Calculated properties

According to N12, Co1 P2 W1 (P6$_3$/mmc, No. 194) (remark: doubtful) has a density of states within about 0.2 eV of the Fermi level of 0.426 states/eV per atom.
At the r2SCAN level, the (101) surface plane of Hf1 Si2 Ti2 (P4/mbm, No. 127) (d$_{slab}$ = 10.5 Å) shows a density of states within about 0.2 eV of the Fermi level of 0.788 states/eV per atom.
According to r2SCAN, the (10-10) surface plane of Cu2 Nb1 (P6$_3$/mmc, No. 194) (d$_{slab}$ = 4.2 Å) has a density of states within about 0.2 eV of the Fermi level of 0.622 states/eV per atom.
At the PBEsol level, the (001) surface plane of O6 Ta2 W1 (P4$_2$/mnm, No. 136) (d$_{slab}$ = 8.5 Å) shows a density of states within about 0.2 eV of the Fermi level of 0.625 states/eV per atom.
According to BEEF-vdW, the (100) surface plane of Ga2 Pd1 Sr1 Zn1 (I-4m2, No. 119) (d$_{slab}$ = 8.7 Å) (remark: doubtful) has a density of states within about 0.2 eV of the Fermi level of 0.590 states/eV per atom.
At the r2SCAN level, the (010) surface plane of Ni1 Pd2 Te2 (Ibam, No. 72) (d$_{slab}$ = 11.3 Å) shows a density of states within about 0.2 eV of the Fermi level of 0.502 states/eV per atom.
According to HISS+SOC, a (110) surface slab of P1 Pt1 Ru1 (approximately 8 Å thick, with Au on the outermost Pt sites) has a density of states within about 0.2 eV of the Fermi level of 0.346 states/eV per atom.
According to r2SCAN, the (110) surface of LaPdSi (I41md) (12.0 Å film) has a density of states within about 0.2 eV of the Fermi level of 0.490 states/eV per atom.
According to HSE06, Al1 Cr1 (Imma, No. 74) has a density of states within about 0.2 eV of the Fermi level of 0.740 states/eV per atom and a mean Fermi velocity of 3.119 10⁵ m/s.
At the LDA level, Sn1 Ti1 Zr1 (I4/mmm, No. 139) shows a density of states within about 0.2 eV of the Fermi level of 1.214 states/eV per atom and a largest spin moment on one atom of 0.001 μB.
According to PBEsol, a (100) film of TaCoNi2 (about 7 Å thick, with Fe for the outermost Co) has a density of states within about 0.2 eV of the Fermi level of 1.078 states/eV per atom, a spin polarisation near the Fermi level of -14.45 % and a largest spin moment on one atom of 2.195 μB.
At the r2SCAN level, Pt5 W1 (R32, No. 155) shows a density of states within about 0.2 eV of the Fermi level of 0.830 states/eV per atom, a shear modulus (Hill average) of 87.82 GPa, a Young's modulus (Hill average) of 239.8 GPa, an elastic constant C11 of 435.3 GPa, an elastic constant C12 of 236.4 GPa and an elastic constant C13 of 219.9 GPa.